ordered In₀.₅Ga₀.₅P(010) surface (space group Cm, No. 8) (slab thickness = 4.0 Å) was studied in HISS, where its electron affinity equals 3.4 eV.
Within HSE06+D3(BJ), an atomically thin sheet of AcFBrI (space group R3m, No. 160) (3 ML) (remark: doubtful) is found to have an electron affinity of 2.7 eV.
Within HSE12, Sr₂TeBr₂(11-20) surface (space group P-3m1, No. 164) (slab thickness = 9.5 Å) is found to have an electron affinity of 1.9 eV.
Within N12, GaB₂P₃(100) surface (space group Imm2, No. 44) (slab thickness = 10.1 Å) is found to have an electron affinity of 4.5 eV.
CsVSe₂(001) surface (space group C2/c, No. 15) (slab thickness = 8.0 Å) was studied in DFT-LDA, where its electron affinity equals 3.5 eV.
Within r2SCAN meta-GGA, SrPtO₃(10-11) surface (space group R-3, No. 148) (slab thickness = 9.2 Å) is found to have an electron affinity of 4.8 eV.
PbSn₄S₅(100) surface (space group I4, No. 79) (slab thickness = 13.7 Å) was studied in DFT-LDA, where its electron affinity equals 3.8 eV.
The (11-20) surface of Na2ThF6 (space group P-31m) (8.4 Å film) was studied in DFT (PBEsol), where its electron affinity equals 1.9 eV.
TlCdBr₃(010) surface (space group Pnma, No. 62) (slab thickness = 6.1 Å) was studied in DFT (PBEsol), where its electron affinity equals 3.4 eV.
An atomically thin sheet of BiAsSe₃ (space group R3m, No. 160) (3 ML) was studied in mBEEF (remark: doubtful), where its electron affinity equals 5.3 eV.
K₂AgAuTe₂(11-20) surface (space group P-6m2, No. 187) (slab thickness = 9.4 Å) was studied in HSE06 hybrid DFT, where its electron affinity equals 2.5 eV.
The (100) surface of In3GaAl2N6 (space group C2) (14.9 Å film) was studied in MS0, where its electron affinity equals 4.2 eV.
The (110) surface of InGa2As3 (space group C2221) (5.5 Å film) was studied in DFT (PBEsol), where its electron affinity equals 3.7 eV.
The (010) surface plane of silver indium telluride (AgInTe₂) (space group Pna2₁, No. 33) (slab thickness = 13.6 Å) was studied in r2SCAN meta-GGA, where its electron affinity equals 4.1 eV.
Within DFT-LDA, Ba₂PdPH(010) surface (space group P2₁/m, No. 11) (slab thickness = 8.8 Å) is found to have an electron affinity of 1.9 eV.
Within r2SCAN meta-GGA, the (11-20) surface plane of cesium hexafluoroaurate (CsAuF₆) (space group R-3m, No. 166) (slab thickness = 8.1 Å) is found to have an electron affinity of 6.3 eV.
The (11-20) surface of HfTeH2 (space group R3m) (10.6 Å film) was studied in sX-LDA, where its electron affinity equals 4.0 eV.
An atomically thin sheet of orange mercuric iodide (space group I4₁/amd, No. 141) (2 ML) was studied in HISS, where its electron affinity equals 4.3 eV.
Hg₂As₃Br(110) surface (space group C2/c, No. 15) (slab thickness = 12.1 Å) was studied in DFT (PBEsol), where its electron affinity equals 4.6 eV.
An atomically thin sheet of Sb₂SeTe₂ was studied in DFT-LDA, where its electron affinity equals 4.9 eV.
Within MS-B86bl, a sheet of GaSeF (space group Pnnm) (1 layer) is found to have an electron affinity of 4.2 eV.
A thin (11-20)-oriented layer of Ca₂SF₂ (~10 Å thick, indexed on the ordered crystal's axes, outermost Ca replaced by Zn) was studied in HSE06 hybrid DFT, where its electron affinity equals 3.3 eV.
Cs₂PoAt₆(111) surface (space group Fm-3m, No. 225) (slab thickness = 6.9 Å) was studied in optB88-vdW, where its electron affinity equals 4.2 eV.
Sn₂HgS₃(100) surface (space group I4/mmm, No. 139) (slab thickness = 3.9 Å) was studied in r2SCAN meta-GGA, where its electron affinity equals 4.0 eV.
Within DFT-LDA, the (100) surface of GaAl2As3 (space group Pmn21) (4.0 Å film) is found to have an electron affinity of 3.8 eV.
The (100) surface of Pb4SnSSe4 (space group C2/m) (12.3 Å film) was studied in DFT-LDA, where its electron affinity equals 4.2 eV.
Within HSE06 hybrid DFT, perovskite cadmium metastannate(001) surface (slab thickness = 11.0 Å) is found to have an electron affinity of 5.3 eV.
An atomically thin sheet of PdGeSe₄ (space group P2/m, No. 10) (2 ML) was studied in rVV10, where its electron affinity equals 5.5 eV.
Within DFT (PBEsol), Sr₂ZnPAs(100) surface (space group Cmc2₁, No. 36) (slab thickness = 6.3 Å) is found to have an electron affinity of 3.3 eV.
Within vdW-DF2, the (001) surface of orthorhombic CaZrO3 (space group Pnma) (8.3 Å film) is found to have an electron affinity of 2.3 eV.
ZnInAsTe(11-20) surface (space group R3m, No. 160) (slab thickness = 4.3 Å) was studied in r2SCAN meta-GGA, where its electron affinity equals 3.4 eV.
ordered Rb₂Se₀.₅Te₀.₅(11-20) surface (space group R-3m, No. 166) (slab thickness = 8.7 Å) was studied in DFT (PBEsol), where its electron affinity equals 2.0 eV.